hydroxylated α-cristobalite SiO$_2$(101) with 4.9 single silanols per nm², reaction O-La(iPrCp)2* + O3 → O-La(iPrCp)(iPrCpO3)* (oxidant's insertion; following O-H* + La(iPrCp)3 → O-La(iPrCp)2* + iPrCpH; the grafted La is bonded to two O and two OH of the surface), 1.63 nm² cell; rev-vdW-DF2//r2SCAN+rVV10 (remark: not checked against measurements; other bonds change too; the reference surface relaxed to a lower form); reaction energy from separated reactants to product -2.36 eV
clean θ-TaN(0001) (Ta-terminated), ordered monolayer of the thiol C8H18S (R-SH → RS* + ½ H2, R = octyl), 4.48 molecules per nm², 1 per cell; rev-vdW-DF2 (remark: this kind of calculation missed its lab check; such changes were mostly too negative); overlayer-induced change in work function ΔW -1.98 eV
4H-silicon carbide, silicon antisite on the carbon site adjacent to a silicon antisite on the carbon site, 4H polytype, charge +1, Cs symmetry, atom: the defect's Si, with 4 Si as neighbours; r2SCAN; highest local vibrational mode (LVM) frequency with only this atom allowed to move 523 1/cm; Einstein wavenumber along the intermediate principal axis (all other atoms fixed) 512 1/cm; ν̃_E (softest axis, all other atoms fixed) 397 1/cm
clean Mo(110) surface, F atom (bonded to 3 Mo of the surface; one of 2 alike) of reacted hexafluorobutadiene (split into C4F4 (on Mo) and 2 × F (on Mo)), coverage 0.89 per nm²; RPBE ΔSCF on r2SCAN+rVV10 geometries (remark: not checked against measurements; other products may be lower); core-level F 1s binding-energy shift (relative to F bonded to C in gaseous C4F6, a weighted mean over 6 such atoms, after adding the adsorbate-free surface's work function) -5.06 eV